{"formula": "amorphous InGaZnO4 (cooled at 270 K/ps)", "case": "Ga atom (bonded to 4 O; 3.01 Å from the defect) at an O vacancy holding one H (charge +1; as H on metal; the missing O was bonded to 2 In and 1 Ga; nearest metals Ga at 1.9 Å, In at 2.1 Å, In at 2.5 Å, Ga at 3.5 Å and In at 3.5 Å)", "xc": "r2SCAN", "remark": "such values missed their lab check; a learned potential made the glass", "C_Q(⁷¹Ga) [MHz]": 19.7, "η (EFG)": 0.64}